an optimally tuned hybrid (PBE-based, with a spin-orbit correction) run on Zr5K4O12 [P-3m1, No. 164] finished: calculated band gap indirectness (E_dir − E_g) from the optimally tuned hybrid = 0.00 eV
an optimally tuned hybrid (PBE-based, with a spin-orbit correction) run on AgZn2BO4 [I-42m] finished: calculated band gap indirectness (E_dir − E_g) from the optimally tuned hybrid = 0.99 eV
an optimally tuned hybrid (PBE-based, with a spin-orbit correction) run on Al4InSb5 [Imm2, No. 44] finished: calculated band gap indirectness (E_dir − E_g) from the optimally tuned hybrid = 0.23 eV
an optimally tuned hybrid (PBE-based, with a spin-orbit correction) run on Rb3YB2O6 [Pnnm, No. 58] finished: calculated band gap indirectness (E_dir − E_g) from the optimally tuned hybrid = 0.00 eV